## amorphous Al2O3 on amorphous SiO2, O atom (bonded to 3 Al at 1.73 to 1.88 Å; 3.7 Å from the defect's centre; 5.4 Å into the amorphous Al2O3 from the other interface) at an O vacancy (charge 0; 4.4 Å into the amorphous Al2O3 from the interface) in a stack
hybrid DFT (HSE06) results
remark: one small model of the interface; includes a wider rearrangement of the stack; atoms move off their sites
q_O (IAO, ground state): -0.90 e

## SiO2 on Si3N4, O atom (bonded to 1 Si at 1.62 Å and 1 As at 1.90 Å with an angle of 119°; bonded to the added As; 0.8 Å into the amorphous Si3N4 from the interface) at a Si dangling bond (backed by two N and one O) with As in place of the Si (charge -2; at the interface) in a stack
hybrid DFT (HSE06) results
remark: one small model of the interface
q_O (IAO, ground state): -0.89 e

## a-HfO2-coated a-Al2O3, O atom (bonded to 3 Al at 1.77 to 1.83 Å; 2.4 Å from the defect's centre; 3.8 Å into the amorphous Al2O3 from the interface) at an O vacancy (charge +2; 3.1 Å into the amorphous Al2O3 from the interface) in a stack
hybrid DFT (HSE06) results
remark: one small model of the interface; atoms move off their sites; the defect has rebonded away from its first site
q_O (IAO, ground state): -0.89 e

## amorphous ZrO2 on amorphous Al2O3, O atom (bonded to 1 H at 0.97 Å and 3 Zr at 2.17 to 2.66 Å; bonded to the added H; 2.0 Å into the amorphous ZrO2 from the interface) at interstitial H (charge +1; 2.4 Å into the amorphous ZrO2 from the interface) in a stack
hybrid DFT (HSE06) results
remark: one small model of the interface
q_O (IAO, ground state): -0.80 e

## SiO2/Si(110) interface, added O atom (bonded to 2 Si at 1.61 to 1.62 Å with an angle of 160°; 7.9 Å into the Si from the interface) at interstitial O (charge 0; 7.9 Å into the Si from the interface) in a stack
hybrid DFT (HSE06) results
remark: one small model of the interface
q_O (IAO, ground state): -0.92 e

## Al2O3 on GaN(0001), O atom (bonded to 3 Al at 1.79 to 1.99 Å; 2.6 Å from the defect's centre; 1.6 Å into the amorphous Al2O3 from the interface at the N face (000-1) of GaN) at interstitial H (charge -1; 3.2 Å into the amorphous Al2O3 from the interface at the N face (000-1) of GaN) in a stack
hybrid DFT (HSE06) results
remark: one small model of the interface; the glass has partly ordered; includes a wider rearrangement of the stack
q_O (IAO, ground state): -0.90 e

## a-HfO2-coated a-In3GaZn2O8, O atom (bonded to 2 Hf at 2.08 to 2.10 Å and 1 In at 2.13 Å; 1.9 Å from the defect's centre; 0.9 Å into the amorphous HfO2 from the interface) at an O vacancy (charge +2; 0.7 Å into the amorphous In3GaZn2O8 from the interface) in a stack
hybrid DFT (HSE06) results
remark: one small model of the interface
q_O (IAO, ground state): -0.80 e